{"compound": "hexagonal La2O3", "system": "Bi-for-La substitution, net spin 1 μB at charge +1 and 0 μB at charge 0", "method": "DD-r²SCAN", "remark": "one charge is never the lowest (negative U); such values missed their lab check", "emission bandwidth at 0 K for electron capture by a center of charge +1 [eV]": 0.50}
{"compound": "zinc-blende Si0.5Ge0.5", "space_group": "F-43m, No. 216", "system": "defect pair of a B-for-Si substitution and a Si-site vacancy, an ordered alloy, net spin 2 μB at charge -1 and 1 μB at charge -2", "method": "r²SCAN", "remark": "the spin is unsure; the pair isn't bound at some charges; such values missed their lab check", "emission bandwidth at 0 K for electron capture by a center of charge -1 [eV]": 0.05, "photoluminescence linewidth at 0 K for recombination of a valence-band hole with the defect in charge state -2 [eV]": 0.09}
{"compound": "cubic diamond (C)", "system": "substitutional Cd dopant, net spin 3 μB at charge +1 and 2 μB at charge 0", "method": "HSE06", "remark": "such values missed their lab check", "emission bandwidth at 0 K for electron capture by a center of charge +1 [eV]": 0.20, "photoluminescence linewidth at 0 K for recombination of a valence-band hole with the defect in charge state 0 [eV]": 0.20}
{"compound": "β-Ga2O3", "space_group": "C2/m, No. 12", "system": "defect pair of a S-for-O substitution and a Ga-site vacancy, on the Ga site with 4 O neighbours at a mean 1.84 Å and the O site with 3 Ga neighbours at a mean 1.87 Å, net spin 1 μB at charge 0 and 0 μB at charge -1", "method": "DD-r²SCAN", "remark": "the same atoms are lower as another defect; the host also self-traps holes; such values missed their lab check", "photoluminescence linewidth at 0 K for recombination of a valence-band hole with the defect in charge state -1 [eV]": 0.50}
{"compound": "4H-SiC", "space_group": "P6_3mc, No. 186", "system": "defect pair of a C antisite on the Si site and a Cl-for-C substitution, on the hexagonal site of C and the quasi-cubic site of Si, net spin 0 μB at charge +1 and 1 μB at charge 0", "method": "HISS", "remark": "such values missed their lab check", "photoluminescence linewidth at 0 K for recombination of a valence-band hole with the defect in charge state 0 [eV]": 0.50}
{"compound": "monoclinic HfO2", "system": "defect pair of a Ti-for-Hf substitution and N in an interstitial position, net spin 0 μB at charge +3 and 1 μB at charge +2, in a metastable form at charge +2", "method": "r²SCAN", "remark": "it has rearranged away from the named sites; such values missed their lab check", "emission bandwidth at 0 K for electron capture by a center of charge +3 [eV]": 0.51}
{"compound": "alpha-Al2O3", "system": "defect pair of a Ga-for-Al substitution and an O-site vacancy, net spin 0 μB at charge +2 and 1 μB at charge +1, in a metastable form at charge +1", "method": "r²SCAN", "remark": "one charge is never the lowest (negative U); such values missed their lab check", "emission bandwidth at 0 K for electron capture by a center of charge +2 [eV]": 0.73, "photoluminescence linewidth at 0 K for recombination of a valence-band hole with the defect in charge state +1 [eV]": 0.71}
{"compound": "rhombohedral perovskite LaAlO3", "system": "Co-for-Al substitution, net spin 3 μB at charge -1 and 2 μB at charge -2", "method": "HSE06", "remark": "such values missed their lab check", "photoluminescence linewidth at 0 K for recombination of a valence-band hole with the defect in charge state -2 [eV]": 0.51}